aqueous oxidation of the Si-Ge bond of Si(OH)2-Ge on an edge of a ten-atom cage cut from silicon and capped with H, as on a (100) face, with Si elsewhere (a cluster model of SiGe) by H2O2, 3 further explicit waters, etchant at 1 mol/L, multistep oxidation
functional: LC-ωPBE-D3(BJ)/SMD//B3LYP-D4
remark: this method missed its lab check; the change with temperature is unreliable; ωB97M-V's barriers for Ge and SiGe are far above those from measured etch rates
log10 k (Eyring, per bond, k in s⁻¹, 80 °C, 1 M etchant): -3.8

isolated Co adatom on Co(0001) with 0.25 ML O
functional: r²SCAN+rVV10
remark: this method missed its lab check on metal adatoms; the added element's arrangement is assumed
adsorption energy relative to the free atom (negative = bound): -4.119 eV

N_O near the a-Al2O3/a-InGa3Zn2O8 interface, 0.7 Å into the amorphous Al2O3 from interface 1, at a site bonded to 3 Al
functional: hybrid DFT (HSE06)
remark: one site in one model; a lower electronic state wasn't relaxed; includes a wider rearrangement of the stack; not converged with the cell's size; its depth differs with its charge; this method missed its lab check
U_eff (q = +2): 0.31 eV

hafnon (hafnium silicate), nitrogen dopant on an oxygen site neighboring a nitrogen dopant on an oxygen site (N_O–N_O), in its lowest form at each charge
functional: hybrid DFT (HSE06)
remark: not checked against measurements
lowest eigenvalue of the elastic dipole tensor in charge state 0 (positive for lattice expansion): -4.7 eV
median of the three elastic dipole tensor eigenvalues for the defect with charge 0 (positive when the crystal tends to expand): 4.9 eV
largest eigenvalue of the defect force-dipole tensor at charge 0 (positive when the defect expands the lattice): 9.9 eV

gaseous Mo(NCMe), name: (acetonitrile)molybdenum
functional: binary-encounter-Bethe (BEB) theory on G0W0 levels//ωB97X-D3(BJ)
remark: not checked against measurements
kiz (Maxwellian, Te = 2 eV): 1.5e-15 m³/s
kiz (Maxwellian, Te = 3 eV): 7.7e-15 m³/s
kiz (Maxwellian, Te = 5 eV): 3.4e-14 m³/s
kiz (Maxwellian, Te = 10 eV): 1.3e-13 m³/s

Si2Cl6 adsorbed on Co/Si-terminated CoSi(100) precovered with 2.6 acac per nm², 1.56 nm² cell, acac: acetylacetonate
functional: r²SCAN+rVV10//rev-vdW-DF2
remark: the slab's lower magnetic state isn't used; a rough estimate, and no saddle
E_pen through the adlayer (relative to the gas phase): 1.61 eV

amorphous indium gallium oxide with an atomic In:Ga ratio of 1:5, Ga atom (neighbours O at 1.88, 1.91, 1.95, 1.98 and 2.03 Å; nearest metal In at 3.05 Å; 2.95 Å from the defect) at interstitial H (charge +1; as a hydroxyl; nearest metals Ga at 2.4 Å, Ga at 2.5 Å, Ga at 2.9 Å, In at 3.0 Å and Ga at 3.1 Å)
functional: HSE06 ΔSCF on r²SCAN geometries
remark: not checked against measurements; a learned potential made the glass; includes a lasting rearrangement of the glass; without the cell's charged background, about 0.2 eV higher per unit of positive charge
Ga 2p core-level binding energy shift relative to the Ga average in the defect-free film: -0.32 eV

dissociation of adsorbed Ta(CH3O)4(NH) to adsorbed Ta(CH3O)4 and NH on N-terminated ε-TaN(10-11)
functional: rev-vdW-DF2
remark: this method missed its lab check
Ea from the adsorbed reactant: 0.30 eV

reactant complex of the gas-phase oxygen transfer Ir(EtCp)(CO) + N2O → IrO(EtCp)(CO) + N2, triplet
functional: PW6B95-D3(BJ)//ωB97X-D3(BJ)
remark: not checked against measurements; strong spin-orbit coupling is left out
ΔH_298 with respect to the isolated reactants: -19.9 kJ/mol

solid Cr(C11H12O)(CO)3 (C11H12O has SMILES C=C(C)C1Cc2ccccc2O1), molecular crystal, space group P43212, 8 formula units per primitive cell
functional: r²SCAN+rVV10//rev-vdW-DF2
remark: the same calculation in rev-vdW-DF2 missed its lab check on differences between like compounds
static sublimation energy without vibrational contributions: 130.8 kJ/mol
ΔH_subl at 298 K (est., static energy less 2RT): 125.8 kJ/mol

diamond cubic Si (space group Fd-3m), Au on Si's site next to interstitial Si, in its lowest form at each charge
functional: hybrid DFT (HSE06)
shift of the defect formation energy on -1.5% hydrostatic volume change, q = -1, Fermi level pinned at the valence band maximum: 136 meV
shift of the defect formation energy on +1.5% hydrostatic volume change, q = -1, Fermi level pinned at the valence band maximum: -133 meV
change in defect formation energy at -2% biaxial strain in the (001) plane, most favorable orientation, charge state -1, Fermi level at the VBM: 103 meV
change in defect formation energy at -1% strain under uniaxial stress along [110] for charge state -1, most favorable orientation, Fermi level at the VBM: -64 meV

*SiIN(C(CH3)(NCH3))(CH3) → *Me-amd + *SiI on CoSi2(110) (Co/Si-term.), Me-amd: N,N'-dimethylacetamidinate
functional: r²SCAN+rVV10//rev-vdW-DF2
remark: the same calculation in rev-vdW-DF2 missed its lab check
Ea from the adsorbed reactant: 0.24 eV

single Cs atom on free-standing ML 1T-ZrS2 with a top-bottom S vacancy pair at the shortest possible separation
functional: HSE06+rVV10 on r²SCAN+rVV10 geometries
remark: the same calculation in r2SCAN+rVV10 missed its lab check; the empty opening is metastable
adsorption energy at the most stable site, relative to the isolated atom (positive = bound): 2.72 eV
ΔETS for atom permeation, referenced to the gas-phase atom: -0.22 eV
ΔE at the most stable site, relative to an adatom on the defect-free sheet: 0.35 eV
saddle-point energy for permeation through the sheet, relative to an adatom on the pristine sheet: 2.85 eV

C-type dysprosium oxide, barium dopant on a dysprosium site (Ba_Dy), on the 8a site with 6 O neighbours at a mean 2.28 Å, with the pure elements as reservoirs
functional: rev-vdW-DF2 with HSE06 band edges
remark: the guest's 4f shell is frozen; not checked against measurements
E_form (EF at midgap): 3.49 eV
thermodynamically stable charge state at EF = E_VBM + Eg/2: -1 e

disilicon dinitride oxide, struck O lattice atom, sinoite structure, axes c < b < a, bonded to 2 Si, 200-atom cell at 0 K, kicked along [-0.15 1 0.99], 64° from pointing at a bonded neighbour, on a line that passes 0.7 Å from the O atom 3.3 Å ahead, one trajectory after a recoil of 15.7 eV
functional: r²SCAN molecular dynamics
residual N vacancy count: 0.00
residual O vacancy count: 1
residual Si vacancy count: 0.00
number of displaced atoms remaining (interstitial, off-site or antisite): 2
number of same-species replacements: 0.00
final PKA displacement: 2.8 Å

reaction AlH(CH3)2* → Al(CH3)2* + H* on Al-terminated θ-CuAl2(001) precovered with 2.2 Me-amd per nm², 1.83 nm² cell, Me-amd: N,N'-dimethylacetamidinate
functional: rev-vdW-DF2
remark: this method puts whole depositions too far uphill; the layer has a lower arrangement that the search missed
reaction energy for separately adsorbed reactants and products: 0.49 eV